DFT results

## hydroxylated m-ZrO2(-111), bridging OH coverage 4.5 nm⁻², reaction Hf(OtBu)4 → Hf(OtBu)3* + OtBu* (Hf(OtBu)4 = tetrakis(tert-butoxo)hafnium), 1.33 nm² periodic slab model
ωB97M-V//r2SCAN+rVV10 results
remark: not checked against measurements
adsorbed-product state energy with respect to the isolated reactants: -2.21 eV

## Ba+W co-substituted ZrO2 with the tetragonal P42/nmc structure (cation-site fractions: 6.25% Ba, 6.25% W), stress-free, Zr28Ba2W2O64 SQS supercell, one configuration
r2SCAN+rVV10 results
remark: the tetragonal cell is distorted, and is tetragonal only on average
average Bader charge of Ba: 1.55 e
average Bader charge of Zr: 2.69 e
average Bader charge of W: 3.09 e
average Bader charge of O: -1.32 e

## reaction of H2O2 with GeH(SiH3)3 in water to give H2O and Ge(OH)(SiH3)3, pure water as a continuum only, non-dissociated solutes at 1 mol/L
LC-ωPBE-D3(BJ)/SMD//B3LYP-D4 results
remark: checked against only a few measurements
Gibbs free energy of reaction at 25 °C: -340.2 kJ/mol

## hydroxyl-terminated α-Al2O3(0001), 15.3 bridging OH per nm², reaction O-H* + AlMe2(OiPr) → O-AlMe(OiPr)* + CH4 (first ligand exchange), 1.37 nm² simulation cell
transition-state theory on ωB97M-V//r2SCAN+rVV10 results
remark: r2SCAN+rVV10 missed its lab check on barriers
common logarithm of the rate constant in s⁻¹ for the adsorbed reactant to cross the barrier at 100 °C: 1.3
common logarithm of the rate constant in s⁻¹ for the adsorbed reactant to cross the barrier at 200 °C: 3.6
common logarithm of the rate constant in s⁻¹ for the adsorbed reactant to cross the barrier at 300 °C: 5.2
common logarithm of the rate constant in s⁻¹ for the adsorbed reactant to cross the barrier at 400 °C: 6.2

## rhombohedral barium metatitanate, Cr(Ba) defect
hybrid DFT (HSE06) results
remark: less sure for a partly filled d or f shell; a charge may not be stable; the host's gap is unsure; this method missed its lab check
E(3+/4+) - E_VBM: 0.20 eV
E_CBM - E(3+/4+): 4.08 eV

## Rh(110) with one top-layer Rh atom replaced by C, off-site relaxation of C
r2SCAN+rVV10 on rescaled rev-vdW-DF2 geometries results
remark: the same calculation in rev-vdW-DF2 missed its lab check on pure metals
C-on-Rh formation energy E_form (chemical potentials: gas-phase CH4 − 2 H2 for C, elemental solid for Rh): 1.99 eV
segregation energy relative to the equivalent site 5.2 Å below the surface (negative if this site is favored): -1.53 eV

## reaction Ni(acac)* → Ni* + acac* on Al/Ni-terminated NiAl(110), acac: acetylacetonate
rev-vdW-DF2 results
Ni-O bond length in the transition state (breaking bond): 2.27 Å
TS imaginary mode frequency with a frozen slab (absolute value): 26 1/cm
q_ads(TS), net Bader charge: -1.34 e
zero-point energy correction to the forward activation energy: -0.05 eV

## Mg-doped rutile TiO2 with 1 Mg replacing Ti and 1 O vacancy per 8 formula units, lowest-energy config. found, zero-stress cell, s.g. Cm, ideal-rutile axes a ≤ b, monodomain, const. strain, 0 K
r2SCAN+rVV10 with PBEsol's Born charges and ε∞ results
remark: this method missed its lab check; undoped rutile TiO2 comes out much too soft
lowest principal static dielectric constant: 66.1
middle eigenvalue of ε_static: 69.1
highest principal value of the static permittivity tensor: 101

## gas-phase reaction Mo(NtBu)2(OiPr)2 → Mo(NtBu)2(OH)(OiPr) + propene
PBE0-D3(BJ) results
remark: not checked against measurements
enthalpy of activation, ΔH‡, at T = 298 K for one step: 235.9 kJ/mol
entropy of activation at 298 K and 1 bar (one step): 10 J/(mol K)

## diamond-cubic germanium, Ru(Ge) defect, most favourable atomic arrangement for each defect charge
hybrid DFT (HSE06) results
remark: one charge would lose its carrier to a band
E(1−/0) - E_VBM: 0.76 eV
dε(0/-1)/dP, referenced to the VBM: 11 meV/GPa
∂(E_CBM − ε(0/-1))/∂P: 40 meV/GPa

## the reaction MoO(NH3)(OH)* → MoO(NH2)(OH)* + H* on Mo/N-terminated β-Mo2N(001)
optB88-vdW//rev-vdW-DF2 results
remark: the same calculation in rev-vdW-DF2 missed its lab check; the barrier may be too low, as DFT didn't follow the whole path
reaction barrier measured from the adsorbed reactant: 1.13 eV

## amorphous indium gallium zinc oxide with an atomic ratio of In:Ga:Zn = 5:1:6, O atom (bonded to 2 In and 2 Zn; 3.47 Å from the defect) at an O vacancy holding two H (charge +2; as one H on metal and a hydroxyl; the missing O was bonded to 1 In, 1 Ga and 1 Zn; nearest metals Zn at 1.7 Å, Ga at 2.0 Å, In at 2.8 Å, Zn at 3.3 Å and Zn at 3.3 Å)
HSE06 on r2SCAN geometries results
remark: such values missed their lab check; a learned potential made the glass
electric quadrupole coupling constant C_Q of the O-17 nucleus: 2.86 MHz

## clean C54 TiSi2(001) surface, C atom (bonded to 3 H and Si; one of 2 alike) of intact adsorbed SiMe2(NMe2)2, coverage 0.64 × 10¹⁴ cm⁻²
r2SCAN ΔSCF on r2SCAN+rVV10 geometries results
remark: not checked against measurements; the thin slab distorts; the surface is metastable, as it has a lower form
initial-state part of the C 1s shift (relative to C bonded to 3 H and Si in gaseous SiMe2(NMe2)2, after adding the adsorbate-free surface's work function): 1.08 eV

## AbbA CbA structure of the antiparallel (AP) bilayer with CdBr2 above InSe, stacking sequence read from the bottom up, capital letters denote anions, lattice-matched by strain
rev-vdW-DF2 results
remark: not checked against measurements
dipole potential step (upper vacuum relative to lower vacuum): 71.2 mV
interlayer C-mode frequency (rigid-layer approximation): 13.5 1/cm
rigid-layer compressional mode frequency: 23.8 1/cm

## 2H-MoS2 in P63/mmc, Sb on S's site, in the growth that favours it most, with chemical potentials relative to the elements of -0.04 eV for Sb and -1.44 eV for S
r2SCAN+rVV10 with HSE06 band edges + a hydrogenic model with r2SCAN's band mass results
remark: not converged with the cell's size; not checked against measurements
ΔE_f(q = 0) with the Fermi energy at the VBM: 1.32 eV

## fluorine-doped silicate glass (SiOF) with 7 at% F (Si36F8O68 supercell), one H2 molecule, closest guest–host pair H···O at 2.29 Å, in one cell's bottleneck, bounded by a ring of 11 Si plus 11 O and centred 2.19 Å from the nearest atom of the glass without the guest
PBE0-D3(BJ) on r2SCAN+rVV10 geometries results
remark: not checked against measurements; the glass is a bond-switching model
E_TS − E_gas for permeation (TS: highest point of the easiest path through the glass, gas: free-gas reference state): 0.19 eV
percolation barrier for diffusion through the glass, measured from the deepest site: 0.33 eV

## bare monoclinic-phase HfO2 (-111) substrate, C atom (in C3H8N; bonded to 3 H and N) of the adsorbed product of the step Hf(NEtMe)4 → Hf(NEtMe)3* + NEtMe*, coverage 0.76 × 10¹⁴ cm⁻²
PBEsol ΔSCF on r2SCAN+rVV10 geometries results
remark: its lab check passed, but had no case like this; the product may have lower forms
E_B(C 1s) (adsorbate-free surface E_vac = 0, calibrated to one experimental line): 290.10 eV

## CH3CH_ads → CH3C_ads + H_ads on silicon-terminated CoSi2(111)
r2SCAN+rVV10//rev-vdW-DF2 results
remark: the same calculation in rev-vdW-DF2 missed its lab check
reaction barrier measured from the adsorbed reactant: 1.37 eV

## Au3/W(110), most stable structure located, not reacted with the substrate
r2SCAN+rVV10 results
remark: this method missed its lab check
cluster binding energy per atom vs. separated adatoms on the surface (positive = bound): 0.03 eV
energy cost of splitting off one atom as an isolated adatom: 0.03 eV
energy per atom relative to the bulk metal: -0.42 eV
per-atom atomisation energy of the adsorbed cluster into gas-phase atoms, leaving the clean slab: 4.24 eV

## H-terminated Si0.5Ge0.5(100)-(2×1) with one H per dimer atom, reaction Si-H* + WF6 → Si-WF5* + HF (ligand exchange on a hydrogen-ended surface), 1.22 nm² simulation cell
transition-state theory on HSE06-D3(BJ)//r2SCAN+rVV10 with a ωB97M-V cluster correction results
remark: not checked against measurements; a higher saddle may lie on the way; one random arrangement of the alloy
common logarithm of the rate constant in s⁻¹ for the adsorbed reactant to cross the barrier at 300 °C: -5.0
common logarithm of the rate constant in s⁻¹ for the adsorbed reactant to cross the barrier at 400 °C: -2.4

## neutral complex [Cu(HO2)2(H2O)3] in water, square pyramidal, doublet, ligand bound by 2 O, protonated at O ×2; ligand, in any protonation state: peroxide
ωB97M-V/SMD//B3LYP-D4 with 12 explicit outer waters results
summed IAO partial charge of the outer waters: 0.02 e

## gaseous SbH2(OMe)
PBE0-D3(BJ) results
Sb-H bond length (central atom to ligand): 1.724 Å
Sb-O bond length (central atom to ligand): 1.961 Å
IAO partial charge of the central Sb atom: 0.72 e
Bader partial charge on the Sb centre: 1.32 e

## surface reaction CH3C(CH2)(O)C(CH2)CH2* + O* ⟶ CH3C(CH2)(O)C(CH)CH2* + OH* on the Ru(10-11) slab
rev-vdW-DF2 results
remark: this method missed its lab check
activation energy relative to the separately adsorbed reactants: 1.57 eV

## 3-hexyne adsorbed on amorphous SiO2 with 4.1 OH per nm², intact molecule, surface coverage 0.69 nm^-2
RPBE-D3//r2SCAN+rVV10 results
remark: the same calculation in r2SCAN+rVV10 missed its lab check; one small patch, and a learned potential made the glass; the surface is metastable, as it has a lower form
adsorption energy (negative if bound): -0.90 eV